surface reaction Al(CH3)2Cl_ads → Al(CH3)2_ads + Cl_ads on single-crystal Cu(111)
functional: rev-vdW-DF2
breaking Al-Cl bond distance at the TS: 3.91 Å
magnitude of the TS imaginary frequency with the slab atoms held fixed: 54 1/cm
q_Bader(ads) at the TS: -0.02 e
ΔE_ZPE‡ for the forward reaction: -0.03 eV

HfO2:Zr (space group P42/nmc, 50 at.% Zr on a cation basis, dopants successively filling neighboring cation planes ⊥ the polar phase's a axis), Hf16Zr16O64 supercell, cell shape and volume relaxed to zero stress
functional: HSE06
remark: the same calculation in r2SCAN+rVV10 missed its lab check; functionals disagree widely
orientationally averaged static dielectric constant, clamped cell: 69.4
smallest principal value of ε_r^S (static): 17.7
middle eigenvalue of the static dielectric tensor at fixed strain: 93.1
largest principal static dielectric constant at fixed strain: 97.4

non-crystalline Si3N4 with surface concentrations [NH2] = 4.3 nm⁻² and [NH] = 4.3 nm⁻², etch step (*N)2SiF2 + H2O(g) → (*N)SiF2(OH) + *NH (H2O breaking the Si-N back bond; once the site has reacted with 1 HF), at the silicon atom that originally has 1.59 and 1.60 Å Si-F bonds and 1.72 and 1.73 Å Si-N bonds, losing the 1.72 Å bond, 1.16 nm² per cell
functional: rev-vdW-DF2//r2SCAN+rVV10
remark: r2SCAN+rVV10 missed its lab check on barriers; its edge-sharing tetrahedra may be unusually reactive; one patch of a glass that a learned potential made; one site of one small amorphous model; the surface is metastable, as it has a lower form
barrier height ΔE‡ above the adsorbed pre-reaction complex: 1.60 eV
saddle-point energy relative to the separated-reactant asymptote: 1.00 eV
backward activation energy E_a,b: 1.32 eV

gaseous SiMe2(NEtMe), name: (ethylmethylamido)dimethylsilicon
functional: ωB97X-D3(BJ)
zero-point vibrational energy (ZPVE): 5.054 eV

zinc-blende aluminum antimonide, B-for-Al substitution, electrically neutral
functional: HSE06
onsite force constant Φ_ii of the boron atom along any direction: 8.9 eV/Å²

wz-GaN with a cation-site Y concentration of 33.3%, (0001) film, -1% epitaxial strain, one Ga32Y16N48 SQS supercell, single-domain state
functional: r2SCAN
remark: the same calculation in r2SCAN+rVV10 missed its lab check
effective piezoelectric coefficient d33,f of a clamped film along the film normal: 6.88 pm/V

amorphous InGaZnO4 of low density (5.24 g/cm³), Zn atom (bonded to 4 O; 2.70 Å from the defect) (the lower in shift of 2 such) at interstitial H (charge +1; as a hydroxyl; nearest metals Zn at 2.7 Å, Zn at 2.7 Å, Zn at 2.7 Å, Zn at 3.5 Å and In at 3.8 Å)
functional: r2SCAN
remark: not checked against measurements; a learned potential made the glass; without the cell's charged background, about 0.2 eV higher per unit of positive charge; with the core hole its sign may differ
initial-state contribution to the Zn 1s binding energy shift from the average over Zn atoms in the defect-free film: 0.33 eV
ΔE_B(Zn 1s, initial state) with respect to the same site in the defect-free cell: 0.33 eV

amorphous Si-O-C network in which 9% of the atoms are C and none are H (model stoichiometry Si42C10O64), one Cl2 molecule, guest stationary in the most stable position of one cell, its centre 3.33 Å from the nearest atom of the empty glass, nearest guest–host pair Cl–O at 2.76 Å
functional: r2SCAN+rVV10
remark: the glass is a bond-switching model; for the intact gas, which may also react with the glass
highest harmonic eigenfrequency of the guest with the glass immobilised: 540 1/cm
harmonic wavenumber ν̃ of the 2nd highest guest mode in a rigid glass matrix: 100 1/cm
3rd highest harmonic frequency of the guest (host atoms fixed): 80 1/cm
4th largest harmonic wavenumber of the guest species with the host immobilized: 60 1/cm
5th largest harmonic wavenumber of the guest species with the host immobilized: 50 1/cm
6th largest harmonic wavenumber of the guest species with the host immobilized: 40 1/cm

ferroelectric lithium niobate, Cr in an interstitial position
functional: HSE06
remark: a lower state may be missing; the guest may have taken a host atom's site; this method missed its lab check on levels
free-to-bound emission linewidth at room temperature (electron capture in charge state +4): 0.73 eV

cadmium telluride (#216), Na substituting for Cd at the (111) coherent twin boundary, rotation twin, q = -1
functional: r2SCAN
net atomic charge of Na from Bader analysis, site nearest the fault plane: 0.82 e
d_NN(Na), site closest to fault plane: 2.953 Å
QTAIM charge of Na at a site remote from the fault: 0.82 e
nearest-neighbor distance of Na far from the fault: 2.951 Å

the reaction SiH4* + F* → SiH3* + HF* on Si-terminated tetragonal WSi2(112)
functional: harmonic transition-state theory on optB88-vdW//rev-vdW-DF2
remark: the same calculation in rev-vdW-DF2 missed its lab check on barriers
log10(k_f/s⁻¹) at 200 °C, per site at unit coverages: -9.9
log10(k_f/s⁻¹) at 300 °C, per site at unit coverages: -6.2
log10(k_f/s⁻¹) at 400 °C, per site at unit coverages: -3.6
log₁₀(k_−1/s⁻¹), reverse step, per site with θ = 1 for each reacting adsorbate, T = 300 °C: 2.8

Be2Zr (#191)
functional: PBEsol
remark: not checked against measurements; the lattice has imaginary phonons at 295 K in one or more functionals
spin-summed Fermi surface area: 31.3 Å⁻²
v_F (Fermi-surface average): 4.35 ×10⁵ m/s
DOS at E_F: 0.613 states/(eV atom)